Computed values

compound & symmetry & system & method & remark & result \\
\hline
ordered CrW$_{0.5}$Mo$_{0.5}$N$_{2}$ & P3m1 & -3% biaxial strain in the (0001) plane & SevenNet-l3i5 (machine-learned potential) & - & energy relative to the unstrained cell 35.58 meV/atom; mean in-plane stress, positive in tension -20.41 GPa \\
cubic perovskite HgCsF$_{3}$ & - & +1% biaxial strain in the (001) plane & PET-MAD-S 1.6 (machine-learned potential) & - & energy relative to the unstrained cell 1.098 meV/atom; mean in-plane stress, positive in tension 0.894 GPa \\
ordered Hf$_{0.5}$Zr$_{0.5}$O$_{2}$ & Pmmn & +0.8% uniaxial strain along [001] & PBE & - & energy relative to the unstrained cell 0.441 meV/atom; uniaxial stress, positive in tension 1.932 GPa \\
lead cadmium tin sulfide Pb$_{3}$CdSn$_{2}$S$_{6}$ & Cmmm & -1.5% biaxial strain in the (100) plane & r2SCAN & - & energy relative to the unstrained cell 5.688 meV/atom; mean in-plane stress, positive in tension -2.422 GPa \\
ordered ZrGe$_{0.5}$Si$_{0.5}$O$_{4}$ & P$\bar{4}$m2 & -1.5% biaxial strain in the (100) plane & PBEsol & - & energy relative to the unstrained cell 3.489 meV/atom; mean in-plane stress, positive in tension -1.411 GPa \\
rhombohedral perovskite GaLaO$_{3}$ & - & -1.2% biaxial strain in the (0001) plane & PET-OMAD-S+D3(BJ) (machine-learned potential) & - & energy relative to the unstrained cell 3.911 meV/atom; mean in-plane stress, positive in tension -4.513 GPa \\
Ge3Si3N8 & P31c & +2% biaxial strain in the (0001) plane & r2SCAN & doubtful & energy relative to the unstrained cell 11.87 meV/atom \\
yttrium scandium indium nitride YSc$_{2}$InN$_{4}$ & Pmmm & +3% biaxial strain in the (100) plane & MACE-MPA-0 (machine-learned potential) & - & energy relative to the unstrained cell 25.98 meV/atom; mean in-plane stress, positive in tension 10.30 GPa \\
NaBaTiBiO6 & F-43m & +1% strain applied along the [001] axis & PBE & - & energy relative to the unstrained cell 0.871 meV/atom; uniaxial stress, positive in tension 2.177 GPa \\
PbSiO$_{3}$ & Pm$\bar{3}$m & +1.6% biaxial strain in the (111) plane & PET-OMat-S (machine-learned potential) & - & energy relative to the unstrained cell 8.087 meV/atom; mean in-plane stress, positive in tension 7.502 GPa \\
3C-SiC & F$\bar{4}$3m & -1% biaxial strain in the (001) plane & PBE+D3 & - & energy relative to the unstrained cell 2.914 meV/atom; mean in-plane stress, positive in tension -4.481 GPa \\
ordered In$_{0.5}$Ga$_{0.5}$P & P3m1 & -1.5% biaxial strain in the (0001) plane & r2SCAN & - & energy relative to the unstrained cell 5.507 meV/atom; mean in-plane stress, positive in tension -2.622 GPa \\
GeSi11 & P-4m2 & +3.6% biaxial strain in the (001) plane, other dimensions held & PET-OMat-S (machine-learned potential) & - & energy relative to the unstrained cell 30.94 meV/atom; mean in-plane stress, positive in tension 6.221 GPa \\
TlInS2-II & R-3m & +6.75% shear strain between [0001] and [11-20] & MACE-MPA-0 (machine-learned potential) & - & energy relative to the unstrained cell 6.759 meV/atom; shear stress 1.317 GPa \\
ordered Zr$_{0.75}$Ti$_{0.25}$O$_{2}$ & C222 & -0.75% biaxial strain in the (100) plane & PBE+U & doubtful: it includes the strain energy of another functional's geometry & energy relative to the unstrained cell 3.386 meV/atom \\
Co-Cu-Al compound CoCuAl & F$\bar{4}$3m & +1% biaxial strain in the (111) plane & MACE-MPA-0 (machine-learned potential) & - & energy relative to the unstrained cell 0.540 meV/atom; mean in-plane stress, positive in tension 0.647 GPa \\
SnSi7 & P3m1 & +2% biaxial strain in the (0001) plane, other dimensions held & GFN1-xTB (tight binding) & - & energy relative to the unstrained cell 9.190 meV/atom; mean in-plane stress, positive in tension 3.088 GPa \\
hafnium zirconium nitride HfZr$_{5}$N$_{6}$ & C2/m & +1.5% biaxial strain in the (010) plane & PET-OMAD-S (machine-learned potential) & - & energy relative to the unstrained cell 7.019 meV/atom; mean in-plane stress, positive in tension 6.325 GPa \\
GaAlAs2 & P3m1 & -0.75% biaxial strain in the (0001) plane & PET-OMAD-S+D3(BJ) (machine-learned potential) & - & energy relative to the unstrained cell 1.228 meV/atom; mean in-plane stress, positive in tension -1.214 GPa \\
ordered WTiSi$_{1.5}$Ge$_{0.5}$ & Pmm2 & -2% biaxial strain in the (010) plane & PET-OMat-S (machine-learned potential) & - & energy relative to the unstrained cell 9.526 meV/atom; mean in-plane stress, positive in tension -5.913 GPa \\
GeBiSbTe4 & C2/m, No. 12 & (001) in-plane biaxial strain of -1.6% & MACE-MPA-0 (machine-learned potential) & - & energy relative to the unstrained cell 2.578 meV/atom; mean in-plane stress, positive in tension -0.825 GPa \\
tantalum tungsten nitride TaW$_{5}$N$_{6}$ & Pm & +0.8% biaxial strain in the (001) plane & PET-OMat-S (machine-learned potential) & - & energy relative to the unstrained cell 2.125 meV/atom; mean in-plane stress, positive in tension 3.992 GPa \\
sodium indium oxide NaInO$_{2}$ & R$\bar{3}$m & +2% uniaxial strain along [11-20], other dimensions held & PBEsol & - & energy relative to the unstrained cell 3.018 meV/atom; uniaxial stress, positive in tension 4.159 GPa \\
NbZrTi$_{2}$Ge$_{2}$Si$_{6}$ & C222 & +1.6% biaxial strain in the (010) plane & PET-OMat-S (machine-learned potential) & - & energy relative to the unstrained cell 6.557 meV/atom; mean in-plane stress, positive in tension 4.087 GPa \\